Task: estimate the rev-vdW-DF2 result for an ordered monolayer of the phosphonic acid C11H25O3P (R-PO(OH)2 → RPO3H* + ½ H2, R = undecyl) on (111) face of bare silver (Γ = 3.97 molecules nm⁻², 2/cell).
Answer: number of gauche bonds in the tails 0 per cell, mean number of bonds to the surface 3 per molecule and mean bond length from the molecule's O to the surface's Ag 2.38 Å

Q: What does optB88-vdW//rev-vdW-DF2 give for the surface step NH<sub>3</sub>* + O* → NH<sub>2</sub>* + OH* on the Al/Cu-terminated (101) surface of θ-CuAl<sub>2</sub> (remark: the same calculation in rev-vdW-DF2 missed its lab check; the surface itself rearranges)?
A: The activation barrier from the separately adsorbed reactants is 0.73 eV.

Task: estimate the binary-encounter-Bethe (BEB) theory on G0W0 levels//ωB97X-D3(BJ) result for gaseous AlH3(C2H4) (name: (ethylene)trihydridoaluminium) (remark: not checked against measurements).
Answer: total electron-impact ionization cross section at 100 eV 9.37 Å², total electron-impact ionization cross section at 200 eV 7.06 Å², total electron-impact ionization cross section at 500 eV 3.98 Å² and total electron-impact ionization cross section at 1000 eV 2.38 Å²

Task: estimate the rev-vdW-DF2 result for the reaction SiCl3OCH(CH3)2* → CH3CH(CH3)O* + SiCl3* on Si/Ti-terminated Ti5Si3(0001) (remark: not checked against measurements; the program warned about an electronic state).
Answer: reaction energy (each species adsorbed separately) -2.02 eV

Task: estimate the r2SCAN result for dissolved Ge in W (Pm-3n) (remark: this method missed its lab check on differences between solutes).
Answer: equilibrium activation energy of diffusion by vacancies, from its most stable site 6.28 eV

Task: estimate the r2SCAN result for an O atom (bonded to 4 Zn; 2.93 Å from the defect) at an O vacancy holding two H (charge 0; as two H on metals; the missing O was bonded to 4 Zn; nearest metals Zn at 1.6 Å, Zn at 2.1 Å, Zn at 2.1 Å, Zn at 2.7 Å and Zn at 3.5 Å) in amorphous gallium zinc oxide with an atomic Ga:Zn ratio of 1:5 (remark: such values missed their lab check; a learned potential made the glass; includes a lasting rearrangement of the glass).
Answer: quadrupole coupling C_Q of ¹⁷O -2.19 MHz and field-gradient asymmetry η 0.80

Task: estimate the PBEsol on HSE06 geometries result for Hf incorporated on the Al sublattice adjacent to Li incorporated on the Al sublattice in wurtzite AlN (P6<sub>3</sub>mc) (charge 0, spin 1/2, about C1 symmetry, nucleus: N with 3 Al at 1.89 to 1.91 Å and 1 Li at 2.26 Å, with the most spin).
Answer: isotropic ¹⁴N hyperfine coupling a 14.3 MHz, axial ¹⁴N hyperfine coupling b (A∥ = a + 2b) 27.8 MHz, quadrupole coupling eQVzz/h of ¹⁴N 4.28 MHz and net spin on the atom (in its Voronoi cell) 0.602 electrons

Task: estimate the rev-vdW-DF2 result for I atom transfer from adsorbed SiI<sub>2</sub>OH to the Si-terminated Mo<sub>5</sub>Si<sub>3</sub>(110) surface, leaving SiIOH*.
Answer: Si-I distance in the transition state (breaking bond) 2.77 Å, magnitude of the transition state's imaginary frequency (rigid slab) 29 cm-1, net Bader charge on the adsorbate in the transition state -0.36 e and zero-point correction to the forward barrier -0.02 eV